DFT results

At the HSE06 level, MgZnTe2 [P-4m2] (under uniaxial strain of +2.4% in the [001] direction) shows a theoretical minimum direct energy gap of 2.446 eV. According to PET-OMat-S (machine-learned potential), Ga4P2AsSb [P-4m2] has a V/N of 24 A^3/atom. According to PBEsol, eta-AuSn4 [Ccce] (biaxially strained by +1.6% in the (010) plane) has a density of states within about 0.2 eV of the Fermi energy of 0.450 states/eV per atom, an E_strain of 2.736 meV atom⁻¹ and a mean in-plane stress (negative in compression) of 1.111 GPa. At the PET-OMAD-S (machine-learned potential) level, In2Ga5P7 [I-4m2] shows a softest optical mode frequency at q = 0 (negative if unstable) of 46.83 cm⁻¹, a Tr(κL)/3 at 300 K of 33.02 W/m·K, a lattice thermal conductivity perpendicular to the c axis at 300 K of 39.68 W/m·K and a Tr(κL)/3 at 300 K with zero isotopic mass variance of 34.28 W/m·K.